HSE12s gives the (100) surface of NbMo2Al8 (C2/m) (9.1 Å film) a computed band gap E_g of 0.00 eV.

DFT (r2SCAN) gives SnSi6Ge7 (Cm) a computed maximum gap around the Fermi energy of 0.544 eV and a computed energy of the lowest unoccupied state relative to the highest occupied state of 0.544 eV.